Simulation summary

Calculations on the Fm-3m TiN(100)/Imma SiB<sub>3</sub>(110) interface with r2SCAN+rVV10 yield a shortest distance across of 1.55 Å and an interface dipole of -1.72 eV.